At the rev-vdW-DF2//r2SCAN+rVV10 level, the removal of one surface atom as WF6(g) on W(110) slab, initially bare, with F surface coverage of 14.2 atoms per square nanometre (surface unit cell of 0.85 nm²) (remark: not checked against measurements; an upper bound) shows a removal energy (at the easiest site found, with any ligands taken from the surface) of 5.30 eV. At the r2SCAN+rVV10 level, the removal of one surface atom as ZrCl4(g) on initially bare monoclinic ZrO2(-111), after replacing 5.3 O per nm² by 2 Cl each (1.33 nm² cell) (remark: not checked against measurements; a rebuilt layer, which a real surface needn't reach; an upper bound) shows a removal energy (at the easiest site found, with any ligands taken from the surface) of 1.33 eV. At the RPBE//r2SCAN+rVV10 level, the removal of one surface atom as ZnBr2(g) on hydroxylated wz-ZnO(0001) with a bridging OH density of 5.6 nm⁻², after 1.8 nm⁻² of the OH were replaced by Br (surface unit cell of 1.08 nm²) (remark: not checked against measurements; a rebuilt layer, which a real surface needn't reach; an upper bound; the polar slab has an unscreened field) shows a removal energy (at the easiest site found, with any ligands taken from the surface) of 2.97 eV. According to r2SCAN+rVV10, the removal of one surface atom as H2O(g) on hydroxylated β-Ga2O3(010), with 5.8 terminal OH and 5.8 bridging OH per nm², after adsorbing 0.7 HCl per nm² (1.37 nm² cell) (remark: not checked against measurements; an upper bound) has a removal energy (at the easiest site found, with any ligands taken from the surface) of 1.03 eV. According to r2SCAN+rVV10, the removal of one surface atom as SO2(g) on MoS2 nanosheet one layer thick, carrying 5.7 O adatoms per square nanometre (surface unit cell of 1.40 nm²) (remark: not checked against measurements; a rebuilt layer, which a real surface needn't reach; an upper bound) has a removal energy (at the easiest site found, with any ligands taken from the surface) of 1.88 eV. At the RPBE//r2SCAN+rVV10 level, the removal of one surface atom as SiH4(g) on rearranged form of bare C54-TiSi2(001), after adsorbing 3.8 H per nm² (surface unit cell of 1.57 nm²) (remark: not checked against measurements; an upper bound) shows a removal energy (at the easiest site found, with any ligands taken from the surface) of 0.20 eV. At the HSE06//r2SCAN+rVV10 level, the removal of one surface atom as TiBr4(g) on initially bare rutile TiO2(110), after replacing 1.7 O per nm² by 2 Br each (1.15 nm² cell) (remark: not checked against measurements; a rebuilt layer, which a real surface needn't reach; an upper bound; sensitive to the slab's thickness) shows a removal energy (at the easiest site found, with any ligands taken from the surface) of 2.65 eV. At the RPBE//r2SCAN+rVV10 level, the removal of one surface atom as AlCl(g) on initially bare Al(100), after adsorbing 3.1 Cl per nm² (1.27 nm² cell) (remark: not checked against measurements; a rebuilt layer, which a real surface needn't reach; an upper bound) shows a removal energy (at the easiest site found, with any ligands taken from the surface) of 1.48 eV. According to rev-vdW-DF2//r2SCAN+rVV10, the removal of one surface atom as Mo(g) on initially bare Mo(100), after adsorbing 7.6 Cl per nm² (0.79 nm² cell) (remark: not checked against measurements; an upper bound; r2SCAN+rVV10's magnetism here may be an artefact) has a removal energy (at the easiest site found, with any ligands taken from the surface) of 7.09 eV. At the HSE06//r2SCAN+rVV10 level, the removal of one surface atom as InF3(g) on HF-adsorbed a-InGaZnO4 (12.0 HF/nm², initially bare surface) (surface unit cell of 1.16 nm²) (remark: not checked against measurements; a rebuilt layer, which a real surface needn't reach; an upper bound; one patch of a glass that a learned potential made) shows a removal energy (at the easiest site found, with any ligands taken from the surface) of 3.84 eV. At the rev-vdW-DF2//r2SCAN+rVV10 level, the removal of one surface atom as YF3(g) on surface obtained by adsorbing 6.2 HF per nm² on the bare (111) face of bixbyite-structured Y2O3 (surface unit cell of 1.94 nm²) (remark: not checked against measurements; a rebuilt layer, which a real surface needn't reach; an upper bound) shows a removal energy (at the easiest site found, with any ligands taken from the surface) of 6.16 eV. According to RPBE//r2SCAN+rVV10, the removal of one surface atom as SiF4(g) on rearranged configuration of F-bearing a-SiO2 after HF adsorption at 0.7 molecules/nm² (surface unit cell of 1.45 nm²) (remark: not checked against measurements; a rebuilt layer, which a real surface needn't reach; an upper bound; one patch of a glass that a learned potential made) has a removal energy (at the easiest site found, with any ligands taken from the surface) of 5.38 eV. According to RPBE//r2SCAN+rVV10, the removal of one surface atom as SiHBr2(g) on silicon (100) surface, initially bare with p(2×2) buckled dimers, after adsorption of 6.8 × 10¹⁴ HBr molecules/cm² (surface unit cell of 1.18 nm²) (remark: not checked against measurements; a rebuilt layer, which a real surface needn't reach; an upper bound) has a removal energy (at the easiest site found, with any ligands taken from the surface) of 1.72 eV. According to r2SCAN+rVV10, the removal of one surface atom as GeH2(g) on initially clean Ge(100)-p(2×2) with buckled dimers after adsorption of 4.7 H atoms per nm² (surface unit cell of 1.28 nm²) (remark: not checked against measurements; an upper bound) has a removal energy (at the easiest site found, with any ligands taken from the surface) of 5.02 eV. At the RPBE//r2SCAN+rVV10 level, the removal of one surface atom as AlF3(g) on initially clean AlN(10-10) after adsorption of 6.5 F atoms per nm² (surface unit cell of 0.93 nm²) (remark: not checked against measurements; a rebuilt layer, which a real surface needn't reach; an upper bound) shows a removal energy (at the easiest site found, with any ligands taken from the surface) of 5.91 eV. According to r2SCAN+rVV10, the removal of one surface atom as CuF2(g) on initially bare Cu(111), after adsorbing 6.1 F per nm² (0.66 nm² cell) (remark: not checked against measurements; an upper bound) has a removal energy (at the easiest site found, with any ligands taken from the surface) of 4.62 eV.